DFT results

* SrLa₂S₂F₄ (space group I4/mmm): DFT-PBEsol frequency of the lowest Γ-point optical mode (negative values denote imaginary frequencies) 72.91 cm^-1, average electronic part of the relative permittivity 4.578, direction-averaged n(0) 2.140